r2SCAN predicts that ordered Sn0.5Si0.5O2 in Cmmm (+1.5% shear deformation between [001] and [010]) has a theoretical band gap of 2.98 eV.